* NH2NH on CO-precovered Mo(321) (9.0 CO/nm²), 1.11 nm² surface supercell: optB88-vdW//rev-vdW-DF2 (remark: the same calculation in rev-vdW-DF2 missed its lab check on clean surfaces; the layer rearranges into a higher form than its reference, and a lower one may exist; the layer has a lower arrangement that the search missed; the search may have missed a lower arrangement of the layer) formation energy relative to NH3(g) and H2(g) -0.29 eV, adsorption energy relative to that on the clean surface (positive = destabilized) 0.07 eV
* substitutional Cl on the O site in amorphous Ga-Zn-O (Ga:Zn = 1:2), where the host O had bonds of 1.85 Å to Ga and 2.01, 2.01 and 2.10 Å to Zn, Fermi level at the bottom of the conduction band, with respect to 1/2 Cl2 and 1/2 O2: HISS (remark: a learned potential made the glass; not checked against measurements; one site in one model; may include the glass's own relaxation; includes a lasting rearrangement of the glass) defect formation energy E^f[X^q] for q = +1 2.59 eV